Computed values

Compound, Case, Functional, Remark, Nearest N neighbour distance from the Zr solute [Å], Nearest Rh neighbour distance from the Zr solute [Å], net Bader charge of the Zr solute [e], Volume of the Voronoi polyhedron around the Zr solute [Å^3]
Zr segregant at the N-terminated Rh(111)/TiN(111) coincidence interface, "site of lowest segregation energy, one solute atom per 1.00 nm², near-coincidence match of 16:13 surface cells, in-plane rotation 13.9°, misfit accommodated by straining TiN -0.4% and -0.4%", DFT-r2SCAN, "an idealized interface, with no sites tried inside the TiN", 2.17, 2.64, 1.93, 12.9